DFT results

According to r²SCAN+D3(BJ), Fr2Hg2Li2SeTe3 (C2) has an average electron effective mass of 0.14 m0.

According to r2SCAN meta-GGA, AsBrMgSr (P4/nmm) has an average electron effective mass of 0.33 m0.

According to r2SCAN meta-GGA, GaInLu3N5 (Imm2) has an average electron effective mass of 0.15 m0.

According to GGA-PBEsol, Li2Sr2Te5Th (C2/m) has an average electron effective mass of 0.43 m0.

At the PBEsol+U level, IO6RhSr (P312) shows an average electron effective mass of 1.11 m0.

According to r²SCAN+rVV10, I2NaO6Rb (Pm) has an average electron effective mass of 0.48 m0.

At the GGA-PBEsol level, Au2GeS2Se2Sr (C2) (remark: doubtful) shows an average electron effective mass of 0.30 m0.

At the HSE06 hybrid DFT level, Mg6O8Zr (Fm-3m) shows an average electron effective mass of 0.37 m0.

According to GGA-PBEsol, BeCaSSe (P3m1) has an average electron effective mass of 0.29 m0.

At the GGA-PBEsol level, Li3S3SbSe (Cm) (remark: doubtful) shows an average electron effective mass of 0.78 m0.

At the r2SCAN meta-GGA level, KNaO6Ta2 (Fm-3m) shows an average electron effective mass of 0.42 m0.

At the SCAN level, Ag2PbS2Se2Si (Fmm2) shows an average electron effective mass of 0.35 m0.

At the HLE16 level, NaIF6 (R-3) (remark: doubtful) shows an average electron effective mass of 4.36 m0.

At the TASK level, BiSbOS2 (P4/nmm) shows an average electron effective mass of 0.16 m0.

According to AM05, HgPb2Se4Sn (R-3m) (remark: doubtful: the gap is so narrow that the bands may be inverted) has an average electron effective mass of 0.12 m0.

According to GGA-PBEsol, Lu4S3O4 (Amm2) has an average electron effective mass of 0.29 m0.